InGaZnO4 (amorphous, low density, 5.53 g/cm³), O atom (bonded to 3 In and 1 Zn; to 2 In and 1 Zn without the defect; 3.01 Å from the defect) at an O vacancy holding two H (charge 0; as two H on metals; the missing O was bonded to 1 In, 1 Ga and 1 Zn; nearest metals Zn at 2.6 Å, In at 2.6 Å, Ga at 2.7 Å, Zn at 2.9 Å and Zn at 3.2 Å) / r²SCAN (remark: such values missed their lab check; a learned potential made the glass) / quadrupole coupling C_Q of ¹⁷O -3.29 MHz / field-gradient asymmetry η 0.69